| crystal | system | functional | remark | Zn 2p3/2 chemical shift referenced to the substrate's own Zn 2p3/2 line [eV] |
|---|---|---|---|---|
| hydroxylated wz-ZnO(0001) (5.6 μ-OH nm⁻²) | surface Zn atom (bonded to 4 O; 1.1 Å below the adsorbate-free surface's top heavy atom) beside the adsorbed product of the step OH* + tBuOH → OtBu* + H2O, coverage 0.92 per nm² | HSE06 ΔSCF on r2SCAN+rVV10 geometries | the slab has an unscreened polarization field; the slab's own field lowers the top's lines by roughly 0.2 eV against the substrate's; the product may have lower forms | 0.57 |